According to LDA, monoclinic (P21/c) Hf0.5Zr0.5O2 with Sn on 12.5% of the cation sites (stress-free, one quasi-random Hf14Zr14Sn4O64 cell) has an average clamped static dielectric constant of 18.1, a lowest principal clamped static permittivity ε^S of 15.0, an ε_2^S (static, ε_1^S ≤ ε_2^S ≤ ε_3^S, principal values) of 18.7 and a largest principal low-frequency dielectric constant, clamped (fixed strain) of 20.6.